Computed values

Q: What does r2SCAN+rVV10 give for the band of the symmetric C-H stretch of CH3 bonded to Si (one mode per cell) at the reacting site after the step SiMe3(NMe2) → SiMe3* + NMe2* on bare W(110) (1.1 nm² cell) (remark: not checked against measurements; the product may have lower forms)?
A: The out-of-plane IR intensity per cell is 13 km/mol.

Q: What does HSE06 on r2SCAN geometries give for an O atom (bonded to 1 In and 2 Ga; 2.48 Å from the defect) at interstitial H (charge -1; as a hydroxyl; nearest metals Ga at 2.3 Å, Ga at 2.5 Å, Ga at 2.6 Å, Ga at 2.7 Å and Ga at 2.7 Å) in amorphous indium-gallium oxide (1:5 In:Ga) (remark: such values missed their lab check; a learned potential made the glass; metals trap two of the electrons, and in HSE06 such forms are almost never as stable as charge +1; includes a lasting rearrangement of the glass)?
A: The ¹⁷O quadrupole coupling C_Q (eQV_zz/h) is 5.81 MHz.